Calculated properties

Task: estimate the rVV10 result for the niobium titanium molybdenum sulfide NbTiMoS6 (P3m1, #156).
Answer: mean atomic volume 19.3 Å3/atom

Task: estimate the OFR2 result for VWCN (P3m1, #156) (+1.6% uniaxial strain along [11-20]).
Answer: density of states within about 0.2 eV of the Fermi energy 0.201 states/eV per atom and average Fermi velocity 2.733 10⁵ m/s

Q: What does LDA give for Au2MnGeS4 (I-4) (on the lattice of Ag2MnGeS4)?
A: The maximum site-projected spin moment is 3.968 μB.

Q: What does HSE06 give for Rb2SeI4 (I4/mmm, #139)?
A: The mean atomic volume is 48.7 Å3/atom.